Simulation summary

| crystal | symmetry | system | method | E_form [eV/atom] | experimental value |
|---|---|---|---|---|---|
| orthorhombic ZnS | Pnnm | - | r2SCAN+rVV10 | -0.9 | ZnS (zinc blende, F-43m): formation enthalpy = -203 kJ/mol (298 K) |
| α-GeSe | Pnma | treated as non-magnetic | r2SCAN+rVV10 | -0.2 | GeSe (Pnma): formation enthalpy = -50.3 kJ/mol, or -0.261 eV/atom (298.15 K, fluorine combustion calorimetry) |
| cubic KYPt4 | F-43m | - | r2SCAN meta-GGA | -0.8 | - |
| CsK2Sc9Te12 | C2/m | - | r2SCAN+rVV10 | -1.4 | - |
| monoclinic V17Fe3Sb16 | P2 | - | r2SCAN meta-GGA | -0.2 | - |
| trigonal Hf2TaSe6 | P-31m | - | r2SCAN+rVV10 | -1.3 | - |
| orthorhombic Co2AlB2 | Pmmm | - | r2SCAN meta-GGA | -0.2 | - |
| La3Bi5Sc7IrO24 | P1 | - | r2SCAN meta-GGA | -2.8 | - |